First-principles data

Formula, Case, Method, Remark, Result
aluminum nitride (AlN), "Au_Al, charge +1, spin 3/2, about C3v symmetry, nucleus: Al with 4 N at 1.88 to 1.89 Å, 3.14 Å from the atom with the most spin, mean of 3 alike", PBEsol on HSE06 geometries, -, ²⁷Al quadrupolar coupling constant 3.45 MHz; Voronoi spin population of the atom 0.007 electrons
alpha-aluminum oxide, "Ca_Al-Y_Al complex, charge 0, spin 1/2, about C1 symmetry, nucleus: Al with 6 O at 1.81 to 1.98 Å, 1.96 Å from the atom with the most spin", DD-PBE0 on HSE06 geometries, "the sign means little, as η is near 1", ²⁷Al quadrupolar coupling constant 3.65 MHz